First-principles data

compound, space group, case, theory, result, lab value
SnSi₃, Fmm2, (001) plane strained biaxially by +0.5%, optB88-vdW, volume 25.3 Å³/atom, -
GaAlP2, P3m1, -, DFT-PBEsol, elastic Debye temperature 465.8 K, -
3C-carborundum, F4̄3m, +1% [110] uniaxial strain, DFT-PBE, electron effective mass 0.30 m_e, "unstrained SiC (3C, F-43m): electron mass = 0.32 m_e (conductivity)"
Nb₂CN, P3m1, -, DFT-r2SCAN, "resistivity times mean free path, ρλ (in the basal plane) 13.08 10⁻¹⁶ Ω m²; resistivity times mean free path, ρλ (along c) 6.245 10⁻¹⁶ Ω m²", -